DFT results

At the ωB97X level, monoclinic C₂₆H₂₈N₄O₂ (space group P2₁/c) (pressure: 0.5 GPa) shows a computed Eg^dir of 6.892 eV. At the BLYP level, cubic Co4 Hf1 In4 Pt4 Zr3 (space group P4̄3m) (remark: doubtful: it includes the strain energy of another functional's geometry) shows an E_form of -0.44 eV/atom. According to PBEsol, beta-W (+2% uniaxial deformation along [111], cell otherwise fixed) (remark: doubtful: the average over energy may be far from the value at the Fermi level itself, and can even change the other way) has a density of states within about 0.2 eV of the Fermi energy of 0.364 states/eV per atom. At the PBEsol level, monoclinic Al3 Ba2 Ga1 Se8 (space group Pm) shows a directional harmonic mean hole mass ⟨1/mh*⟩⁻¹ of 0.803 m_e.